rev-vdW-DF2 run on α-cristobalite SiO2(101) with 4.9 single silanols per nm², band of the O-H stretch of weakly hydrogen-bonded OH bonded to Hf and Si (one mode per cell) at the reacting site after the step O-HfCl3* + H2Se → O-HfCl2(SeH)* + HCl (earlier: HfCl4 binds at O-H and loses Cl as HCl), 1.6 nm² cell (remark: the product may have lower forms) finished: bond length averaged over the stretching bonds = 0.989 Å
rev-vdW-DF2 run on bare Al(111), band of the Mo-Cl stretch of Cl bonded to Mo (one mode per cell) at the reacting site after the step MoO2Cl2 → MoOCl2* + O*, 1.1 nm² cell (remark: the product may have lower forms) finished: bond length averaged over the stretching bonds = 2.390 Å
rev-vdW-DF2 run on otherwise H-covered Si(111), band of the Si-H stretch of SiH bonded to two Cl and Si (one mode per cell) at the reacting site after the step SiHCl3(g) → SiHCl2* + Cl* (at two neighbouring top atoms (bare Si and bare Si)), 1.2 nm² cell (remark: the product may have lower forms) finished: bond length averaged over the stretching bonds = 1.492 Å
rev-vdW-DF2 run on OH-terminated α-Al2O3(0001) with 15.3 bridging OH nm⁻², band of the C-C stretch of CH bonded to two C and Ru (one mode per cell) at the reacting site after the step O-H* + RuCp2 → O-Ru(C5H5)* + CpH, computational cell 1.4 nm² in area (remark: the product may have lower forms) finished: bond length averaged over the stretching bonds = 1.443 Å
PBEsol run on Ru(0001), with a quarter layer of O in hcp hollows (2×2), band of the Ru-C stretch of CH3 bonded to Ru (one mode per cell) at the reacting site after the step Pt(MeCp)Me3 → Pt(MeCp)Me2* + Me*, computational cell 1.0 nm² in area (remark: the product may have lower forms) finished: bond length averaged over the stretching bonds = 2.119 Å
rev-vdW-DF2 run on adsorbate-free (-111) face of monoclinic-phase ZrO2, band of the Hf-O stretch of O bonded to Hf and two Zr (mixed with the skeletal bend at Zr bonded to seven O; one mode per cell) at the reacting site before the step HfCl3* → HfCl2* + Cl* (earlier: HfCl4 dissociates at its bond to Cl), computational cell 1.3 nm² in area finished: bond length averaged over the stretching bonds = 1.980 Å
rev-vdW-DF2 run on AlN(10-10) with 1 ML NH2 atop surface Al and 1 ML H atop surface N (one per site), band of the antisymmetric N-C stretch of CH3 bonded to N (mixed with the rock of CH3 bonded to N; the lower in wavenumber of 2 such; one mode per cell) at the reacting site after the step N-H* + Hf(NMe2)4 → N-Hf(NMe2)3* + HNMe2, computational cell 0.9 nm² in area (remark: the product may have lower forms) finished: bond length averaged over the stretching bonds = 1.459 Å
PBEsol run on β-Si3N4(0001) with 6.0 OH and 6.0 NH per nm², band of the O-H stretch of hydrogen-bonded OH bonded to Si (the higher in wavenumber of 2 such; 2 modes per cell) at the reacting site after the step O-H* + Hf(NMe2)4 → O-Hf(NMe2)3* + HNMe2, 1.5 nm² cell (remark: the product may have lower forms) finished: bond length averaged over the stretching bonds = 1.001 Å